## trigonal MgI2 [P3m1, #156], nanosheet, 4 layers
optB86b-vdW results
theoretical Eg: 3.56 eV

## monoclinic Ba2GeNAs [P21/m, #11], (010) facet, 4.2 Å film
GW (G0W0@r²SCAN) results
theoretical Eg: 2.13 eV

## rhombohedral BiInTe2 [R3m, #160]
HISS results
theoretical Eg: 0.50 eV

## trigonal Co2TiP2 [P-3m1, #164]
BEEF-vdW results
theoretical Eg: 0.00 eV

## tetragonal TlHBr2 [I4/mcm, #140], (100) facet, 7.3 Å film
GLLB-SC results
theoretical Eg: 5.25 eV

## monoclinic K2NH5 [Cm, #8]
DFT (PBEsol) results
theoretical Eg: 3.61 eV

## hexagonal GaCu3Au3 [P63/m, #176], (0001) facet, 6.7 Å film
DFT (PBEsol) results
theoretical Eg: 0.00 eV

## tetragonal Zn5CuAg4 [P4/mmm, #123], (101) facet, 11.5 Å film
HSE06 hybrid DFT results
theoretical Eg: 0.00 eV

## BaCu [R-3m], (11-20) surface, 8.7 Å film
DFT (PBEsol) results
theoretical Eg: 0.00 eV

## orthorhombic HgCa2O3 [Immm, #71]
PBEsol+SOC results
theoretical Eg: 0.60 eV

## Ca2CdSb2 [Pnma]
HSE06 hybrid DFT results
theoretical Eg: 0.90 eV

## monoclinic ordered CdTe0.25S0.5Se0.25 [Cm, #8]
WC results
theoretical Eg: 0.29 eV

## Ta2WMo8 [C2/m], (001) surface, 6.8 Å film
r2SCAN meta-GGA results
theoretical Eg: 0.00 eV

## monoclinic RhKSeS [C2/m, #12]
DD-PBE0 results
theoretical Eg: 1.63 eV

## hexagonal NiZrGe [P63mc, #186], (10-10) facet, 10.6 Å film
r²SCAN+rVV10 results
theoretical Eg: 0.00 eV

## orthorhombic Pd2ZrMg [Cmcm, #63]
r²SCAN+SOC results
theoretical Eg: 0.00 eV

## tetragonal In2NiSc3 [P4/mmm, #123]
optB88-vdW results
theoretical Eg: 0.00 eV

## orthorhombic Cr2W3V3 [Immm, #71], (010) facet, 8.5 Å film
DFT (PBEsol) results
theoretical Eg: 0.00 eV

## monoclinic BiSb3Se4Te2 [Cm, #8], nanosheet, 1 layer
HSE06@PBE results
theoretical Eg: 1.35 eV

## TiPtAu, (001) film, about 8 Å thick (on the ordered crystal's own axes), with Ag for the outermost Au
HSE06 hybrid DFT results
theoretical Eg: 0.00 eV

## Rh2FeGe, (100)-oriented film, about 8 Å thick (on the ordered crystal's own axes), with Ru for the outermost Fe
r2SCAN meta-GGA results
theoretical Eg: 0.00 eV

## RhPt2Sn4 [R-3m], (10-11) surface, 10.9 Å film
HSE06 hybrid DFT results
theoretical Eg: 0.00 eV

## monoclinic ordered In0.2Al0.8As0.6Sb0.4 [Cm, #8]
rVV10 results
theoretical Eg: 0.87 eV

## tetragonal RhIrLaSb2 [P4/nmm, #129], (100) facet, 9.1 Å film
r²SCAN+SOC results
theoretical Eg: 0.00 eV